β-Si₃N₄(0001) (6.0 OH nm⁻², 6.0 NH nm⁻²) covered with 2.7 nm⁻² of adsorbed HF, in-plane supercell area: 1.50 nm2 / r2SCAN+rVV10 (remark: a rebuilt layer, which a real surface needn't reach; from a provisional projection; the starting surface has a lower form) / mean ICOHP per F-Si bond, added F with 1 Si neighbors: -8.62 eV / mean F-Si bond order (ICOBI) for added F bonded to 1 Si: 0.63